Simulation summary

Crystal; Space group; Method; Remark; Formation energy [eV/atom]; expt.
Hf3S4Se2; P31m, no. 157; r2SCAN+D3(BJ); -; -1.8; -
Ba2CaRuO6; Fm-3m, no. 225; SevenNet-0 (machine-learned potential); not the ground state; -2.2; -
LaPdSiGe; Amm2, no. 38; GGA-PBEsol; -; -0.9; -
Ti4InC2P; P-6m2; r²SCAN; -; -1.0; -
V2Sn3Te10; C2/m, no. 12; DFT-LDA; doubtful: it includes the strain energy of another functional's geometry; -0.2; -
Fe5WSi4; P4/mmm, no. 123; HSE; doubtful: it includes the strain energy of another functional's geometry; 0.1; -
InBi3Te4; I4/mmm, no. 139; SevenNet-l3i5 (machine-learned potential); -; -0.2; -
ZrTi2In5; I4/mmm, no. 139; GGA-PBEsol; -; -0.3; -
Ti2Rh3Cu; P-3m1, no. 164; r2SCAN+SOC; doubtful: it includes the strain energy of another functional's geometry; -0.7; -
hexagonal yttrium indium oxide; P63cm, no. 185; optB88-vdW; doubtful: it includes the strain energy of another functional's geometry; -2.9; -
Bi2Te3 (bismuth(III) telluride); Pnma, no. 62; r2SCAN+D3(BJ); -; -0.2; Bi2Te3 (hexagonal, R-3m): formation enthalpy = -78.7 kJ/mol (298 K)
Ru3Ir2Co; P-3m1; TM; -; 0.1; -
Mg2GeSe4; I-42m, no. 121; GGA-PBEsol; -; -0.8; -
MnGa; R-3m, no. 166; SevenNet-0 (machine-learned potential); -; -0.1; -
In2AlN2P; Imm2; DFT-LDA; doubtful: it includes the strain energy of another functional's geometry; -0.2; -
Cd2MnNbO6; C2; r²SCAN; not the ground state; -2.0; -
Sr2IrGe; Amm2, no. 38; MACE-MPA-0 (machine-learned potential); -; -0.5; -
RuPS; P21/c; GGA-PBEsol; -; -0.7; -
Ti2Mn3Si; P63/mmc, no. 194; HSE; doubtful: it includes the strain energy of another functional's geometry; 0.4; -
Sc2SiGeO7; Imma, no. 74; LAK; doubtful: it includes the strain energy of another functional's geometry; -3.1; -
KNa3O2; Imma; MACE-MPA-0 (machine-learned potential); -; -1.2; -
Ni10Au2In3Co; Pmmm, no. 47; GGA-PBEsol; -; 0.0; -
WPd3; Pmmn, no. 59; SevenNet-0 (machine-learned potential); -; -0.1; -
In3AlGa2N5As; Cm, no. 8; BLYP; doubtful: it includes the strain energy of another functional's geometry; -0.1; -
CsKMgPb; P21/m, no. 11; SCAN+rVV10; doubtful: it includes the strain energy of another functional's geometry; -0.3; -
Ba3SrPBr5; Imm2, no. 44; r²SCAN; -; -2.3; -
Cs2SnPbSe6; P1, no. 1; DFT-LDA; doubtful: it includes the strain energy of another functional's geometry; -0.6; -
CdHg5S2Se2Te2; C2, no. 5; MS2; doubtful: it includes the strain energy of another functional's geometry; -0.2; -
Nb3WCN3; P3m1, no. 156; r2SCAN+D3(BJ)-ATM; -; -1.0; -
Ni6Co2CuIn6; R-3, no. 148; r²SCAN; -; 0.0; -
Sr4Sn2Sb3P; Cm, no. 8; r²SCAN; -; -0.9; -
Ti4IrRh; P4/mmm, no. 123; SG4; doubtful: it includes the strain energy of another functional's geometry; -0.7; -